Simulation summary

ZnF2(110), reaction Zn* + 2 F* → Zn vacancy + ZnF2(g) at a top Zn atom (originally bonded to 5 F), 1.65 nm² cell; r2SCAN+rVV10 (remark: not checked against measurements); energy cost of releasing the etch product from the surface into the gas phase 4.03 eV
fluorinated wurtzite ZnO(10-10) with 11.9 F/nm², reaction Zn(NH2)* + F* → Zn vacancy + ZnF(NH2)(g) at a top Zn atom (originally bonded to 4 F and 1 O), lateral cell area of 1.34 nm²; HSE06-D3(BJ)//r2SCAN+rVV10 (remark: not checked against measurements; the surface is metastable, as it has a lower form); energy cost of releasing the etch product from the surface into the gas phase 3.10 eV
β-ZrF4(-111), reaction Zr(hfac)4* → Zr vacancy + Zr(hfac)4(g) at a top Zr atom (originally bonded to 6 F), 1.80 nm² cell; HSE06-D3(BJ)//r2SCAN+rVV10 (remark: not checked against measurements; crowded by its periodic images); energy cost of releasing the etch product from the surface into the gas phase 1.10 eV
α-PdCl2(110), reaction Pd(NH3)* + 2 Cl* → Pd vacancy + PdCl2(NH3)(g) at a top Pd atom (originally bonded to 4 Cl), 1.55 nm² cell; rev-vdW-DF2//r2SCAN+rVV10 (remark: not checked against measurements); energy cost of releasing the etch product from the surface into the gas phase 3.55 eV
HfO2(-111) (monoclinic, fluorinated surface, 18.3 F/nm²), reaction Hf(acnac)2* + 2 F* → Hf vacancy + HfF2(acnac)2(g) (acnac = 4-iminopent-2-en-2-olate) at a top Hf atom (originally bonded to already come out onto the surface, 6.3 Å from its site, and has 6 F), reconstructed surface, 1.31 nm² cell; r2SCAN+rVV10 (remark: not checked against measurements; the surface has many rebuilt forms, and lower ones may exist; the surface is metastable, as it has a lower form); energy cost of releasing the etch product from the surface into the gas phase 4.26 eV
(10-14) NiCl2 surface, reaction Ni(Me2amd)* + Cl* → Ni vacancy + NiCl(Me2amd)(g) (Me2amd = N,N'-dimethylacetamidinate) at a top Ni atom (originally bonded to 5 Cl), lateral cell area of 1.44 nm²; r2SCAN+rVV10 (remark: not checked against measurements); energy cost of releasing the etch product from the surface into the gas phase 3.43 eV
amorphous HfF4, reaction Hf(hfac)3* + F* → Hf vacancy + HfF(hfac)3(g) at a top Hf atom (originally bonded to 6 F), 1.39 nm² cell; HSE06-D3(BJ)//r2SCAN+rVV10 (remark: not checked against measurements; a state may be metastable; crowded by its periodic images; includes a rearrangement of the surface; one site of one small amorphous model); energy cost of releasing the etch product from the surface into the gas phase 1.86 eV
InF3(01-12), reaction In(HCOO)2* + F* → In vacancy + InF(HCOO)2(g) at a top In atom (originally bonded to 6 F), 1.17 nm² cell; rev-vdW-DF2//r2SCAN+rVV10 (remark: not checked against measurements; a state may be metastable); energy cost of releasing the etch product from the surface into the gas phase 4.03 eV
fluorinated α-Al2O3(0001), with 15.3 F per nm², reaction Al(acnac)* + 2 F* → Al vacancy + AlF2(acnac)(g) (acnac = 4-iminopent-2-en-2-olate) at a top Al atom (originally bonded to 3 O and 3 F), 1.37 nm² cell; ωB97M-V//r2SCAN+rVV10 (remark: not checked against measurements); energy cost of releasing the etch product from the surface into the gas phase 2.15 eV
(100) AgCl surface, reaction Ag(CH3)* → Ag vacancy + Ag(CH3)(g) at a top Ag atom (originally bonded to 4 Cl), lateral cell area of 1.81 nm²; rev-vdW-DF2//r2SCAN+rVV10 (remark: not checked against measurements; includes a rearrangement of the surface; the whole slab distorted, so it may not be the real surface); energy cost of releasing the etch product from the surface into the gas phase 2.01 eV
ZrO2(-111) (monoclinic, fluorinated surface, 18.0 F/nm²), reaction Zr(hfac)4* → Zr vacancy + Zr(hfac)4(g) at a top Zr atom (originally bonded to already come out onto the surface, 6.4 Å from its site, and has 6 F), reconstructed surface, 1.33 nm² cell; r2SCAN+rVV10 (remark: not checked against measurements; crowded by its periodic images; the surface has many rebuilt forms, and lower ones may exist; the surface is metastable, as it has a lower form); energy cost of releasing the etch product from the surface into the gas phase 2.52 eV
(001) SnF4 surface, reaction Sn(hfac)* + 3 F* → Sn vacancy + SnF3(hfac)(g) at a top Sn atom (originally bonded to 6 F), lateral cell area of 1.65 nm²; RPBE//r2SCAN+rVV10 (remark: not checked against measurements); energy cost of releasing the etch product from the surface into the gas phase 0.59 eV
fluorinated β-Ga2O3(010) with 11.6×10¹⁴ F/cm², reaction Ga(NH3)2* + 3 F* → Ga vacancy + GaF3(NH3)2(g) at a top Ga atom (originally bonded to 3 F and 2 O), lateral cell area of 1.37 nm²; ωB97M-V//r2SCAN+rVV10 (remark: not checked against measurements; a state may be metastable; the surface is metastable, as it has a lower form); energy cost of releasing the etch product from the surface into the gas phase 4.65 eV
(01-12) surface of α-AlF3 at its pentacoordinate site, reaction Al(C2H5)2* + F* → Al vacancy + AlF(C2H5)2(g) at a top Al atom (originally bonded to 5 F), lateral cell area of 1.92 nm²; HSE06-D3(BJ)//r2SCAN+rVV10 (remark: not checked against measurements); energy cost of releasing the etch product from the surface into the gas phase 2.63 eV
MgCl2(10-14), reaction Mg(N2H4)2* + 2 Cl* → Mg vacancy + MgCl2(N2H4)2(g) at a top Mg atom (originally bonded to 5 Cl), 1.56 nm² cell; RPBE//r2SCAN+rVV10 (remark: not checked against measurements); energy cost of releasing the etch product from the surface into the gas phase 1.41 eV
fluorinated anatase TiO2(101) with an F coverage of 10.3 nm⁻², reaction TiCl* + 3 F* → Ti vacancy + TiF3Cl(g) at a top Ti atom (originally bonded to 4 O and 2 F), lateral cell area of 1.16 nm²; rev-vdW-DF2//r2SCAN+rVV10 (remark: not checked against measurements); energy cost of releasing the etch product from the surface into the gas phase 2.92 eV